Crystal & Space group & System & Method & Remark & C$_{Q}$(⁷⁵As) [MHz] \\
\hline
zinc-blende GaAs & F-43m & Pd on Ga's site, charge -1, spin 1, about C3v symmetry, nucleus: As with 4 Ga at 2.44 to 2.45 Å, 6.25 Å from the atom with the most spin, mean of 3 alike & r2SCAN on HSE06 geometries & the ground state is unsure; sensitive to the k-mesh; rough, as it's sensitive to the k-mesh & -8.32 \\